Computed values

Ca₃Si₂As₄ [#15] was studied in DFT (r2SCAN), where its average Ca Bader charge equals 1.46 e, its average Si Bader charge equals 0.99 e and its average As Bader charge equals -1.59 e. Within r2SCAN+rVV10, WTe₃ [#14] is found to have an average W Bader charge of 0.68 e and an average Te Bader charge of -0.23 e. Ga₄Pt₂Ca₃ [#12] was studied in DFT (r2SCAN), where its average Ca Bader charge equals 1.40 e, its average Pt Bader charge equals -1.58 e and its average Ga Bader charge equals -0.26 e. SrCdB2O5 [C2/c] was studied in DFT (r2SCAN), where its average Sr Bader charge equals 1.67 e, its average Cd Bader charge equals 1.38 e, its average B Bader charge equals 2.40 e and its average O Bader charge equals -1.57 e. Within r2SCAN+U+rVV10, NiFr₂Cl₅ [#123] is found to have an average Fr Bader charge of 0.89 e, an average Ni Bader charge of 1.17 e and an average Cl Bader charge of -0.59 e. Within DFT (r2SCAN), Hf2ON2 [P1] is found to have an average Hf Bader charge of 2.51 e, an average O Bader charge of -1.42 e and an average N Bader charge of -1.80 e. Within DFT (r2SCAN), Ir₃Co₃Nb₂ [#6] is found to have an average Nb Bader charge of 1.47 e, an average Co Bader charge of 0.00 e and an average Ir Bader charge of -0.97 e. C4HN7O3 [P21/c] was studied in r2SCAN+rVV10, where its average C Bader charge equals 0.89 e, its average H Bader charge equals 0.65 e, its average O Bader charge equals -0.50 e and its average N Bader charge equals -0.39 e. Within DFT (r2SCAN), Tl₆PoO₁₂ [#148] is found to have an average Tl Bader charge of 1.66 e, an average Po Bader charge of 2.98 e and an average O Bader charge of -1.08 e. Within DFT (r2SCAN), Ir₃K₂O₉ [#197] is found to have an average K Bader charge of 0.89 e, an average Ir Bader charge of 2.15 e and an average O Bader charge of -0.92 e. Within DFT (r2SCAN), Fe₆Sc₁₂Sb [#204] is found to have an average Sc Bader charge of 1.19 e, an average Fe Bader charge of -1.93 e and an average Sb Bader charge of -2.25 e. Within DFT (r2SCAN), shandite Sn₂Rh₃S₂ is found to have an average Rh Bader charge of -0.16 e, an average Sn Bader charge of 0.85 e and an average S Bader charge of -0.60 e. Within DFT (r2SCAN), SrAl7 [Fm-3m] is found to have an average Sr Bader charge of 0.92 e and an average Al Bader charge of -0.13 e. AlPt₃Mg₃ [#65] was studied in DFT (r2SCAN), where its average Mg Bader charge equals 1.58 e, its average Pt Bader charge equals -2.19 e and its average Al Bader charge equals 1.84 e. Zn₃Hf [#63] was studied in DFT (r2SCAN), where its average Hf Bader charge equals 1.39 e and its average Zn Bader charge equals -0.46 e. GdVO4 [I41/a] was studied in DFT (r2SCAN), where its average Gd Bader charge equals 2.26 e, its average V Bader charge equals 2.30 e and its average O Bader charge equals -1.14 e.